Calculated properties

La,Sc-codoped polar orthorhombic (Pca2_1) HfO2 with La on 6.25% and Sc on 6.25% of the cation sites and compensating vacancies on 3.12% of the O sites, at zero stress, one Hf28La2Sc2O62 SQS realization, spatially uniform switching, roles of polar and spacer layers exchanged by HSE06 on r2SCAN+rVV10 geometries -> calculated band-gap energy (at the transition state) 5.36 eV
monoclinic HfO2 in P21/c, no. 14, H interstitial, charge state -1, free-carrier scattering neglected, defect concentration 1 × 10²⁰ cm⁻³, directionally averaged by PBEsol (partly with r2SCAN force constants) + T-matrix and Boltzmann transport (remark: the same calculation in r2SCAN missed its lab check on dopants that give free carriers; the defect's scattering is probably a little low; the host's anharmonic force constants fit less well than usual) -> phonon thermal conductivity at 200 K 17.6 W/mK, phonon thermal conductivity at 400 K 8.64 W/mK, phonon thermal conductivity at 600 K 5.94 W/mK
gaseous RuCl2Br⁻, anion of: bromodichlororuthenium by ωB97M-V//ωB97X-D3(BJ) -> spin multiplicity of the ground state 5
bare Mo(110) slab, S atom (in C6H5S; bonded to C, and to 3 Mo of the surface) of reacted PhSH (split into C6H5S (on Mo) and H (on Mo)), surface coverage 0.89 nm⁻² by r2SCAN ΔSCF on r2SCAN+rVV10 geometries (remark: not checked against measurements; other products may be lower) -> core-level S 2p3/2 binding-energy shift (relative to S bonded to H and C in gaseous PhSH, after adding the adsorbate-free surface's work function) -1.95 eV, initial-state part of the S 2p3/2 shift (relative to S bonded to H and C in gaseous PhSH, after adding the adsorbate-free surface's work function) 1.36 eV, final-state (screening) part of the S 2p3/2 shift (relative to S bonded to H and C in gaseous PhSH, after adding the adsorbate-free surface's work function) -3.31 eV